{"compound": "Nb4GaAlC2", "space_group": "P-6m2", "method": "r2SCAN", "color coordinate L*": 74, "redness (a*)": 1, "b* (CIELAB color)": 0.00, "chroma C*": 1}
{"compound": "CuIn4Mg5", "space_group": "P4/mmm, No. 123", "method": "r2SCAN", "ε2^inter(0.5 eV)": 63, "ε2^inter(0.75 eV)": 26, "ε2^inter(1 eV)": 44, "ε2^inter(1.25 eV)": 54, "ε2^inter(1.5 eV)": 26, "ε2^inter(2 eV)": 15}
{"compound": "Ir2Rh3", "space_group": "P2_1/m, No. 11", "method": "r2SCAN", "mean Rh Bader volume [Å^3]": 13.3, "mean Ir Bader volume [Å^3]": 14.8}
{"compound": "Co2O10SeTe3", "space_group": "Pnma, No. 62", "method": "r2SCAN+U", "nearest-neighbour Se–O distance [Å]": 1.72, "nearest-neighbour Te–O distance [Å]": 1.87, "nearest-neighbour Co–O distance [Å]": 2.03}